crystal & case & method & on-site IFC along the stiffest principal axis (rest of the lattice fixed) [eV/Å²] & on-site force constant along the intermediate principal axis (all other atoms fixed) [eV/Å²] & on-site force constant along the softest direction (all other atoms fixed) [eV/Å²] \\
\hline
GaN & S_{N}-P_{N}, charge +1, C1 symmetry, atom: the defect's P, with 4 Ga as neighbours & r2SCAN meta-GGA & 24.0 & 22.5 & 20.5 \\